Compound  Space group  Theory  Result  observed
Zn4S2SeTe  R3m  PBEsol  V/N 22.0 Å^3/atom  -
LiSrP  R-3m  r²SCAN  hole effective mass (harmonic mean over directions) 0.830 m₀  -
CdHgSeTe  Pm  r²SCAN  minimum first-shell distance around Se 2.676 Å; longest Se bond length in the first coordination shell 2.730 Å  -
ilmenite-type sodium niobate  -  r2SCAN+D3(BJ)  frequency of the lowest Γ-point optical mode (negative values denote imaginary frequencies) 167.9 1/cm; direction-averaged optical dielectric constant 3.773; mean long-wavelength refractive index 1.942; linear birefringence (e-ray index minus o-ray index) -0.385  -
Hf2ZrWN4  P3m1  HSE06  calculated E_g 0.00 eV  -
V3Sn  P4/mmm  PBEsol  enthalpy of formation -0.07 eV per atom  V3Sn (cubic, Pm-3n): formation enthalpy = -66.9 kJ/mol, or -0.173 eV/atom (298 K)
Al4N3P  Pm  r²SCAN  m_e* 0.26 m₀  -
SrCaPb2O6  Pmc21  PBEsol  V/N 14.2 Å^3/atom  -